First-principles data

C2H8Br3CuNO (space group P-1)
functional: hybrid DFT (HSE06)
size of the largest magnetic moment inside any copper atomic sphere: 0.58 μB

Li3Pa2USe6 (space group C2/m)
functional: DFT (r2SCAN)
calculated band gap including spin-orbit coupling: 0.00 eV

MgPd12Au3 (space group P4/mmm)
functional: DFT (r2SCAN)
ρλ product along the least favorable axis: 9.68 ×10⁻¹⁶ Ω m²
spin polarisation of the current: 10 %

C2S2Cl4 (space group P21/c)
functional: r2SCAN+rVV10 shifted to the HSE06 gap
long-wavelength index of refraction: 1.88
high-frequency dielectric constant: 3.52
refractive index at 589 nm: 1.91
birefringence in the long-wavelength limit: 0.136
optical birefringence at 589 nm: 0.145
Vd: 34

NbNi2Se3 (space group P21/m)
functional: r2SCAN+rVV10
Im ε_inter at ħω = 0.5 eV: 20
Im ε_inter at ħω = 0.75 eV: 13
Im ε_inter at ħω = 1 eV: 8.7
Im ε_inter at ħω = 1.25 eV: 8.2
Im ε_inter at ħω = 1.5 eV: 8.7
Im ε_inter at ħω = 2 eV: 12

Zr3Rh2Au3 (space group P-62m)
functional: DFT (r2SCAN)
ρλ product along the least favorable axis: 20.9 ×10⁻¹⁶ Ω m²

Ba2Cu2AlF11 (space group P32)
functional: r2SCAN shifted to the HSE06 gap
direct absorption onset at α = 1 μm⁻¹: 5.73 eV
calculated absorption onset relative to the band gap: 0.54 eV
direct absorption onset at α = 10 μm⁻¹: 7.98 eV
α at 589 nm (direct transitions only): 0.00 per μm
maximum theoretical PV efficiency for a 0.5-micrometer-thick absorber (direct absorption only): 0.0 %

C12H11ClFeO (space group P21)
functional: r2SCAN+rVV10 shifted to the HSE06 gap
long-wavelength index of refraction: 1.78
high-frequency dielectric constant: 3.16
refractive index at 589 nm: 1.81
birefringence in the long-wavelength limit: 0.101
optical birefringence at 589 nm: 0.130
Vd: 30

K2MoF5 (space group C2/c)
functional: r2SCAN+U
K 3p orbital occupancy per atom: 6.0
K 3p-band center vs. VBM (occupied states): -12.19 eV
Mo 4d orbital occupancy per atom: 3.8
Mo 4d-band center vs. VBM (occupied states): -2.53 eV
F 2p orbital occupancy per atom: 5.7
F 2p-band center vs. VBM (occupied states): -4.15 eV

CsSmGeS4 (space group P212121)
functional: r2SCAN+rVV10
Pugh's ductility index (B/G): 1.89
longitudinal sound velocity: 3.27 km s⁻¹
S-wave velocity VS: 1.82 km s⁻¹
mean acoustic wave velocity: 2.03 km s⁻¹
Debye temperature: 200 K
minimal lattice thermal conductivity (k_min): 0.42 W m-1 K-1

LaRh2Bi3 (space group Pmc21)
functional: DFT (r2SCAN)
lanthanum electric field gradient (Vzz): 5.14 ×10²¹ V/m²
EFG asymmetry parameter η at the La site: 1
La quadrupolar coupling constant CQ (absolute value): 25.6 MHz
highest nuclear quadrupole resonance frequency of lanthanum: 4.90 MHz

CmAt2 (space group R3m)
functional: r2SCAN+rVV10 shifted to the HSE06 gap
calculated absorption onset relative to the band gap: 0.88 eV
direct absorption onset at α = 10 μm⁻¹: 1.75 eV
α at 589 nm (direct transitions only): 13 per μm
maximum theoretical PV efficiency for a 0.5-micrometer-thick absorber (direct absorption only): 9.9 %